First-principles data

compound; symmetry; case; functional; remark; E_strained − E_unstrained [meV per atom]; average in-plane normal stress (+ tensile, − compressive) [GPa]
ordered In0.5Al0.25Ga0.25P0.75As0.25; Cm, No. 8; under biaxial strain of +0.5% in the (010) plane; GFN1-xTB (tight binding); -; 0.422; 0.586
TaNb2Cr2Mo; Cmmm, No. 65; under biaxial strain of +1.2% in the (010) plane; CHGNet 0.3.0 (machine-learned potential); -; 3.197; 2.569
Ge3Si2C; P3m1, No. 156; under biaxial strain of +1% in the (10-10) plane; SevenNet-0 (machine-learned potential); -; 1.434; 1.286
ordered Cd0.5Zn0.5In2O4; R3m, No. 160; under biaxial strain of +0.8% in the (0001) plane; AM05; -; 1.288; 1.879
Co4Al3Ge; P4/mmm, No. 123; under biaxial strain of -1% in the (001) plane; MACE-MPA-0 (machine-learned potential); -; 2.170; -2.975
corundum V2O3; R-3c, No. 167; biaxially strained by +2% in the (11-20) plane, cell otherwise fixed; r2SCAN; doubtful; 11.99; 9.363
delta-AuSn; P63/mmc; +1.2% biaxial strain in the (0001) plane; PET-OMat-S (machine-learned potential); -; 2.071; 1.176
ordered Ga0.25Al0.75N; P-43m, No. 215; under biaxial strain of +0.75% in the (111) plane; PET-OMAD-S+D3(BJ) (machine-learned potential); -; 1.696; 3.400